Computed values

(100)-oriented K2CdGeO4 surface (space group I-4), film thickness 8.8 Å
functional: HISS
calculated lowest direct bandgap: 4.449 eV

ordered HfSSe0.6Te0.4 (space group Cm), nanosheet, 2 ML
functional: HSE06+D3
calculated VBM–CBM gap: 0.67 eV

CaPt3B (space group Pm)
functional: HSE03
electronic density of states near the Fermi level (within about 0.4 eV): 0.290 states/eV per atom

(10-10)-oriented MgSc4PtCu2 surface (space group R-3m), film thickness 6.7 Å
functional: HSE06
remark: doubtful: it includes the strain energy of another functional's geometry
surface energy: 1.39 J m⁻²

(11-20)-oriented Rb2MgFeH6 surface (space group P-3m1), film thickness 11.9 Å
functional: PBEsol
electron affinity χ: 1.72 eV

Ag2MnSnS4 (space group I-42m), lead replacing silver (PbAg), substituted fraction x = 1/8
functional: r2SCAN+rVV10
substitution energy E_sub: 0.62 eV

TiCu2Al (space group Fm-3m), lithium replacing aluminum (LiAl), substituted fraction x = 1/8
functional: SevenNet-0 (machine-learned potential)
substitution energy E_sub: 1.25 eV

Cs3FeBr5 (space group I4/mcm), gallium replacing iron (GaFe), substituted fraction x = 1/4
functional: HSE06
calculated occupied-unoccupied gap: 1.123 eV
total magnetic moment per cell: 13 μB
largest on-site spin moment: 3.622 μB

(110)-oriented AgAuPdSn surface (space group F-43m), film thickness 13.8 Å
functional: r2SCAN
remark: doubtful: the cells may differ in a second way, such as a distortion that only some of them made, so their differences needn't come from the stated change
surface energy: 0.74 J m⁻²

Sc3Te4 (space group Cmmm)
functional: MS-PBEl
electronic density of states near the Fermi level (within about 0.4 eV): 0.388 states/eV per atom

Heusler FeCo2Ge (space group Fm-3m), gallium replacing germanium (GaGe), substituted fraction x = 1/8
functional: PBEsol
electronic density of states near the Fermi level (within about 0.4 eV): 1.051 states/eV per atom
degree of spin polarisation around E_F: -63.88 %
total magnetic moment per cell: 43.62 μB
largest on-site spin moment: 2.821 μB

Ta5Mo (space group P4/mmm), (110) surface, 6.9 Å film
functional: r2SCAN
vacuum work function: 4.79 eV

(010)-oriented CaBi2O4 surface (space group Fdd2), film thickness 14.9 Å
functional: r2SCAN
VBM depth below vacuum: 4.84 eV

ZrSb (space group Cmcm), (010) surface, 10.4 Å film
functional: HSE06
electronic density of states near the Fermi level (within about 0.2 eV): 0.495 states/eV per atom

ordered Cd0.8Hg0.2Se0.2Te0.8 (space group Cm), neutral tellurium monovacancy (VTe) (next to 4 Cd), simulation box of 30 atoms
functional: HSE06
calculated largest eigenvalue gap in the neighborhood of the Fermi level: 1.504 eV
calculated occupied-unoccupied gap: 1.504 eV

(11-20)-oriented Ca5Mg surface (space group P-6m2), film thickness 3.8 Å
functional: PBEsol
electronic density of states near the Fermi level (within about 0.2 eV): 1.434 states/eV per atom

BaCa2LaNi (space group P4/mmm), neutral Ba vacancy, 30-atom cell, from the pure elements
functional: PBEsol
defect formation energy: 0.98 eV

(100)-oriented SrAu2Zn2 surface (space group I4/mmm), film thickness 4.2 Å
functional: r2SCAN
remark: doubtful: the k-mesh, or the interpolation on it, may be too coarse
vacuum work function: 3.43 eV

α-arsenic selenide, lead replacing arsenic (PbAs) (site 2 of 2), substituted fraction x = 1/16
functional: r2SCAN+D3(BJ)
remark: doubtful
substitution energy E_sub: 0.08 eV

MoPt4 (space group I4/m), (100) surface, 9.3 Å film
functional: MEAM (force field)
surface energy: 2.64 J m⁻²

(100)-oriented Cs2MnF2Cl4 surface (space group I4/mmm), film thickness 3.4 Å
functional: HISS
VBM depth below vacuum: 7.93 eV

Pd2ZnIn (space group P4/mmm), Hg substituting for In, 1 in 8
functional: HSE06
electronic density of states near the Fermi level (within about 0.4 eV): 0.310 states/eV per atom

Pd2InAl, (110) film, about 9 Å thick
functional: rMS-RPBEl
electronic density of states near the Fermi level (within about 0.2 eV): 0.335 states/eV per atom

(110)-oriented Fe2Pt3Ni surface (space group P4/mmm), film thickness 7.6 Å
functional: r2SCAN
electronic density of states near the Fermi level (within about 0.2 eV): 0.995 states/eV per atom
degree of spin polarisation around E_F: -60.02 %
largest on-site spin moment: 3.447 μB